{"formula": "ordered BiSbSe₀.₅Te₂.₅", "sg": "C2/m", "case": "Sn substitutional on Bi, 1/6 substitution", "xc": "r²SCAN+rVV10", "substitution energy [eV]": 0.3}
{"formula": "Hf3Si2", "sg": "P4/mbm", "xc": "mBEEF", "density of states within about 0.4 eV of the Fermi level [states/eV per atom]": 0.649}
{"formula": "ZrPdGe", "sg": "P2₁/m", "case": "neutral antisite Pd on the Zr sublattice (next to 5 Ge, 6 Pd and 4 Zr), 36-site supercell, all Δμ = 0 relative to the elemental phases", "xc": "MACE-MPA-0 (machine-learned potential)", "formation energy [eV]": 1.6}
{"formula": "Ni₂B₂ClF₉", "sg": "P1", "case": "middle dopant pair", "xc": "HISS", "remark": "not the ground state; doubtful: it includes the strain energy of another functional's geometry", "interaction energy of the pair (negative for attraction) [eV]": -0.196}